Simulation summary

Within HSE, an As_N center in wurtzite aluminum nitride is found to have an emission FWHM at room temperature for electron capture in charge state +1 of 0.60 eV.

the reaction Ni(iPr-amd)2* → Ni(CH3CH(CH3)NC(CH2)NCH(CH3)CH3)(iPr-amd)* + H* on Ni/Si-terminated NiSi(111) (iPr-amd: N,N'-diisopropylacetamidinate) was studied in rev-vdW-DF2 (remark: this method missed its lab check), where its activation barrier relative to the adsorbed reactant equals 1.15 eV and its transition-state energy relative to the gas-phase reactant equals -2.42 eV.

Within HSE, a Tiᵢ center in wurtzite gallium nitride (P6₃mc) (most stable geometry for each charge state) (remark: not checked against measurements) is found to have a lowest eigenvalue of the elastic dipole tensor in charge state +2, with the Fermi level at the VBM (positive for lattice expansion) of 10.4 eV, an elastic dipole tensor, middle principal component, q = +2, E_F at VBM, positive if the defect expands the lattice of 21.6 eV and a P_max(q = +2, E_F = E_VBM), largest eigenvalue of the elastic dipole tensor (positive = expansion) of 21.6 eV.

An O atom (bonded to 1 In and 2 Ga at 1.81 to 2.23 Å) in amorphous InGaZnO₄ with a low mass density of 4.75 g cm⁻³ (melt-quench model no. 1, without defects) was studied in r²SCAN (remark: such values missed their lab check; a learned potential made the glass; the sign means little, as η is near 1), where its nuclear quadrupole coupling constant C_Q of ¹⁷O equals 3.80 MHz and its η (EFG) equals 0.94.

Within transition-state theory on ωB97M-V//r²SCAN+rVV10, the reaction O-H* + HfCl4 → O-HfCl3* + HCl at a full inhibitor layer of butylphosphonic acid (bound by BuPO3H2 + OH* → PC4H10O3* + H2O; 3.3 per nm²), less one molecule per cell, on a-HfO₂ (6.7 OH/nm²) (1.19 nm² slab cell, gas phase at 10 Pa) (remark: not checked against measurements; an unconfirmed saddle; one patch of a glass that a learned potential made; with estimated vibrations) is found to have a log10(r_net / s⁻¹) per site at 150 °C, competing reactions neglected of 4.2, a log10(r_net / s⁻¹) per site at 250 °C, competing reactions neglected of 4.1 and a log10(r_net / s⁻¹) per site at 350 °C, competing reactions neglected of 4.1.

An In atom (neighbours O at 2.14, 2.15, 2.16, 2.18, 2.18 and 2.24 Å; nearest metal Ga at 3.04 Å; 4.72 Å from the defect) at an O vacancy (charge +1; the missing O was bonded to 2 In and 1 Ga; nearest metals Ga at 1.7 Å, In at 1.9 Å, In at 2.7 Å, Ga at 3.1 Å and Ga at 3.2 Å) in amorphous In-Ga oxide (In:Ga = 1:1) was studied in HSE06 on r²SCAN geometries (remark: not checked against measurements; a learned potential made the glass; this method's Ga and In couplings were 30 to 70% too small in two measured radicals; the isotropic part lacks core polarization; this form is never the stable one in HSE06), where its isotropic hyperfine constant A_iso of ¹¹⁵In equals 61.2 MHz, its principal value of A(¹¹⁵In) with the smallest magnitude equals 58.2 MHz, its principal value of A(¹¹⁵In) with the second-largest magnitude equals 58.3 MHz and its ¹¹⁵In HFCC (largest-magnitude principal component) equals 67.1 MHz.

Within r²SCAN+rVV10, the reaction [C2H3O2]* + MoCl5 → Cl* + [C2H3O2]MoCl4* at a full inhibitor layer of acetic acid (bound by AcOH → C2H3O2* + ½ H2; 7.6 per nm²) on clean ruthenium (0001) surface (1.57 nm² of surface per supercell) is found to have a r‡(Mo–O) for the reacting atoms of 4.24 Å, a r‡(Mo–Cl) for the reacting atoms of 2.90 Å, a r‡(Cl–Ru) for the reacting atoms of 3.97 Å and a r‡(O–Ru) for the reacting atoms of 2.06 Å.

The band of the C-H stretch of CH2 bonded to C and N (the 3rd highest in wavenumber of 3 such; one mode per cell) at the reacting site after the step Hf(NEtMe)4 → Hf(NEtMe)3* + NEtMe* on clean (0001) surface of the β polymorph of Si₃N₄ (computational cell 1.5 nm² in area) was studied in r²SCAN+rVV10 (remark: not checked against measurements; the product may have lower forms), where its surface-normal component of the infrared intensity per cell equals 3.7 km/mol.

Within ωB97M-V//ωB97X-D3(BJ), gaseous OsOF (name: fluorooxoosmium) (remark: not checked against measurements) is found to have a VEA of 2.56 eV, an adiabatic electron affinity of 2.61 eV and a VDE of the anion of 2.66 eV.

Within r²SCAN, a Mo_Al center in corundum (alumina) (remark: the spin is unsure) is found to have a no. of unpaired electrons for defect charge +3 of 0.0, a no. of unpaired electrons for defect charge +2 of 1, a no. of unpaired electrons for defect charge +1 of 2, a no. of unpaired electrons for defect charge 0 of 3, a no. of unpaired electrons for defect charge -1 of 2 and a no. of unpaired electrons for defect charge -2 of 1.

Within CCSD(T)//ωB97X-D3(BJ), the gas-phase dissociative electron attachment e⁻ + tBuCOOH → CH3C(CH2)(CH3)C(O)OH⁻ (rearranged) + H (parent molecule: pivalic acid) (remark: not checked against measurements) is found to have a thermochemical onset at 0 K of 1.28 eV.

N atoms randomly occupying interstitial sites in ruthenium aluminide (RuAl) (Pm3̄m) (2.8 defects per 100 lattice sites) was studied in LDA on PBEsol geometries, where its Fermi-level DOS per atom equals 0.81 states/(eV atom).